Al6AsP5 [R3] / PET-MAD-S 1.6+D3(BJ) (machine-learned potential) / mean atomic volume: 20.7 Å³ per atom
SrAl2Te4 [#125] / TASK / theoretical direct gap Eg,dir: 2.885 eV
HfZrRuCo(110) surface [#216], 4.5-Å-thick slab / DFT (LDA) (remark: doubtful: it includes the strain energy of another functional's geometry) / surface energy per unit area: 2.18 J/m²
VTaO4(001) surface [#14], 10.0-Å-thick slab / r2SCAN+D3(BJ) / net spin moment: 0.33 μB/atom
Fe4Ni5(010) surface [#71], 8.8-Å-thick slab / DFT-PBEsol (remark: doubtful: a label or description may not fit the structure that was computed) / net spin moment: 1.62 μB/atom
Na2ThP2(10-11) surface [#164], 10.1-Å-thick slab / HSEsol / ionization potential: 3.87 eV
ZnCrPO5 [#2] / PBEsol+DMFT / highest long-lived on-site d-electron moment in the paramagnetic (PM) phase: 2.917 μ_B / largest instantaneous d-shell magnetic moment: 3.048 μ_B
PbZnSeTe, Tl-for-Pb substitution (Tl_Pb) in a sheet, site fraction 1/9 / DFT-HSE06 / theoretical width of the largest electronic gap close to EF: 1.235 eV / maximum local spin moment: 0.130 μ_B
Y5SbBi4 [#71], neutral vacancy on the Bi sublattice (V_Bi) (site 1 of 2), calculated in a cell of 30 atoms / DFT-r2SCAN / mean outward displacement of first-shell atoms from the defect site: 0.026 Å / maximum atomic displacement in the host lattice: 0.034 Å
Au2Ag3, thin (0001)-oriented layer, thickness ≈ 12 Å, indexed as {111} in the underlying cubic cell, Pd substituted for the outermost Ag / DFT-HSE06 / electronic density of states near the Fermi level (within about 0.2 eV): 0.404 states/eV per atom
TiTaRuCo [#47], W-for-Ta substitution (W_Ta), site fraction 1/8 / WC / electronic density of states near the Fermi level (within about 0.4 eV): 0.853 states/eV per atom / spin polarization around the Fermi energy: 10.61 % / total magnetic moment per cell: 13.11 μ_B / maximum local spin moment: 1.313 μ_B
Sr7PbO8 [#225] / r2SCAN+rVV10 / crystal density: 5.744 g/cm^3 / ⟨dNN⟩: 2.562 Å / a-axis length: 10.31 Å / avg. distance from Pb to its 4 NNs: 2.621 Å / avg. distance from Sr to its 4 NNs: 2.572 Å
HfSnTe4 [#36], neutral vacancy on the Sn sublattice (V_Sn), pure-element reservoirs, 36-atom supercell / optB88-vdW (remark: doubtful: it includes the strain energy of another functional's geometry) / defect formation energy: 1.36 eV
bixbyite In2O3 [#206], Pb-for-In substitution (Pb_In) (site 1 of 2), site fraction 1/16 / DFT (LDA) / theoretical energy gap between occupied and unoccupied states: 0.000 eV
InAl3N3P [#6], neutral vacancy on the P sublattice (V_P), pure-element reservoirs, 32-atom supercell / r2SCAN+D3(BJ) / defect formation energy: 3.11 eV
TiCuAg3Al [#38] / DFT-r2SCAN / crystal density: 8.183 g/cm^3 / ⟨dNN⟩: 2.700 Å / a-axis length: 4.574 Å / cell parameter along the b axis: 4.619 Å / cell parameter along the c axis: 8.875 Å / avg. distance from Cu to its 14 NNs: 2.909 Å
MoAl5 [#182] / DFT-PBEsol / electronic density of states near the Fermi level (within about 0.4 eV): 0.200 states/eV per atom
Ti6CSb [#148], Bi-for-Sb substitution (Bi_Sb), site fraction 1/4 / DFT-r2SCAN / a-axis length: 8.024 Å / cell parameter along the c axis: 7.034 Å / average distance from the dopant site to its 12 nearest neighbors: 2.977 Å / change in average atomic volume: 0.666 %
Ba2AlTe4 [P21/m], neutral Ba vacancy (9-fold site), 28-atom cell, from the pure elements / AM05 (remark: doubtful: it includes the strain energy of another functional's geometry) / defect formation energy: 5.50 eV
Ca2RhZn3(10-10) surface [#194], 4.6-Å-thick slab / DFT (LDA) / electronic density of states near the Fermi level (within about 0.2 eV): 0.535 states/eV per atom
tetragonal PtS, Na-for-Pt substitution (Na_Pt), site fraction 1/16 / DFT-HSE06 (remark: doubtful: it includes the strain energy of another functional's geometry) / substitution energy E_sub: 0.99 eV
full-Heusler TiCo2Sn(110) surface, 6.4-Å-thick slab / DFT-PBEsol / net spin moment: 0.01 μB/atom
BaIr [#194], neutral vacancy on the Ba sublattice (V_Ba), 32-atom supercell, Ba-rich conditions / DFT-r2SCAN / defect formation energy: 3.03 eV
NbAgIn2 [#123], Li-for-Ag substitution (Li_Ag), site fraction 1/8 / DFT-HSE06 / electronic density of states near the Fermi level (within about 0.4 eV): 0.230 states/eV per atom